Calculated properties

Tl<sub>2</sub>Te<sub>5</sub> in I4/m by PET-OMat-S (machine-learned potential) (remark: without LO-TO splitting) → highest phonon wavenumber at q = 0 (without LO–TO splitting) 143 cm⁻¹
InGaO<sub>3</sub> in R3c by r²SCAN (remark: without LO-TO splitting) → highest phonon wavenumber at q = 0 (without LO–TO splitting) 657 cm⁻¹
bismuth(III) sulfide (Bi<sub>2</sub>S<sub>3</sub>), 2D slab by PBE → VBM depth below vacuum 6.44 eV
Sr<sub>2</sub>TiNbO<sub>6</sub> in P4/mmm by rVV10 → calculated bandgap 0.00 eV
SnGeSe2 in P4/mmm by PBE (remark: doubtful) → C<sub>44</sub> 22.26 GPa, Poisson's ratio (Voigt–Reuss–Hill average) 0.230, v<sub>L</sub> (polycrystal) 4.194 km/s, polycrystalline shear wave velocity 2.485 km/s, Θ<sub>D</sub> (elastic) 277.9 K
NbZr<sub>2</sub>O<sub>6</sub> in Immm, -2.4% biaxial strain in the (001) plane by PBE → unit-cell parameter a 3.510 Å, length of lattice vector b 4.942 Å, c 11.05 Å, crystallographic density D<sub>x</sub> 6.433 g/cm³, mean nearest-neighbour distance 2.155 Å, smallest first-neighbour distance of oxygen 2.136 Å
WMoN2 in Pmc21, -0.8% biaxial strain in the (010) plane by PBEsol → volume per atom 9.8 Å^3/atom
KCO<sub>2</sub> in Pbam, +3% shear strain between [010] and [001] by PBE → CBM effective mass 1.48 m₀
Au3Zn in Pm-3m by PET-OMat-S (machine-learned potential) → v<sub>L</sub> (polycrystal) 3.059 km/s, polycrystalline shear wave velocity 1.040 km/s, Θ<sub>D</sub> (elastic) 136.5 K
CaAlGe in P-6m2 by r²SCAN → volume per atom 22.8 Å^3/atom
EuCu6Al6 in C2/m by PBE+U → largest single-site spin moment (m<sub>max</sub>) 6.680 μ_B
Ge2SiN4 in P21/m, +1.5% biaxial strain in the (001) plane by PBEsol → maximum first-shell N–neighbour separation r<sub>max</sub> 1.865 Å, out-of-plane strain normal to (001) -1.152 %
Ag<sub>2</sub>CuSn in P3m1 by r²SCAN (remark: doubtful) → mean density of states in a window of roughly ±0.2 eV centred on E<sub>F</sub> 0.303 states/eV per atom
ScBi<sub>2</sub>FeO<sub>6</sub> in R3, +3% biaxial strain in the (0001) plane, other dimensions held by PBE → magnetic moment 0.50 μB per atom
L10 NiCu in P4/mmm by r²SCAN → E<sub>f</sub> 0.08 eV/atom
delafossite ScCuO2 in R-3m, at 3 GPa by LDA → CBM effective mass 0.63 m₀
SnSi<sub>2</sub>CGe<sub>2</sub> in P3m1, -2% uniaxial strain along [0001] by r²SCAN → volume per atom 19.3 Å^3/atom
Hf2TiO6 in P-3m1, at 5 GPa by PBEsol → relative volume change -1.819 %
Zn<sub>3</sub>SeTe<sub>2</sub> in C222 by MACE-MPA-0 (machine-learned potential) → compression modulus 48 GPa
Mg<sub>3</sub>Zn<sub>2</sub>O<sub>5</sub> in C2/m, +1.6% biaxial strain in the (001) plane by PBE+D4 → volume per atom 10.0 Å^3/atom
Sc<sub>3</sub>BN<sub>4</sub> in R-3m by PBE → crystallographic density D<sub>x</sub> 4.199 g/cm³, mean nearest-neighbour distance 2.131 Å, unit-cell parameter a 3.071 Å, c 29.30 Å, avg. NN distance at the B site (6 neighbors) 2.010 Å
WTiO<sub>4</sub> in I-4m2, at 10 GPa by PBEsol → relative volume change -5.035 %
α-quartz silica in P3<sub>2</sub>21 by BKS (force field) → ΔE (vs. Pccn phase) -28.95 meV per atom
Sr₂RuSnO₆ in P4/mmm, pressurized to 2 GPa by PBE (remark: not the ground state; doubtful) → DOS spin polarization near E<sub>F</sub> -21.46 %, largest single-site spin moment (m<sub>max</sub>) 1.273 μ_B